When cubic perovskite BaNpO3 is calculated with r2SCAN+U, the atomic volume is 17.5 Å³/atom.
We ran r2SCAN on Cu2Au4Zn3 (space group C2/m) and found that its V_zz at the Cu nucleus is 2.20 ×10²¹ V/m², its Cu-site field-gradient asymmetry parameter is 0.60, its abs(C_Q) for Cu is 11.7 MHz and its highest zero-field quadrupole resonance frequency of the Cu nuclei is 6.18 MHz.
We ran r2SCAN on Ho3CuSiSe7 (space group P63) and found that its splitting of the top two valence bands is 0.00 eV.
We ran r2SCAN+rVV10 on Cs4KTl3Br8 (space group R-3m) and found that its 6p orbital population per Tl atom (occupied states) is 0.8, its 4p orbital population per Br atom (occupied states) is 5.6 and its bromine 4p band centre (filled states only, valence band top at zero) is -1.21 eV.